First-principles data

Compound  Symmetry  Method  Average ε∞  Mean long-wavelength refractive index  Refractive index difference ne − no
CsBrF2  P63/mmc  DFT (r2SCAN)  2.123  1.457  0.179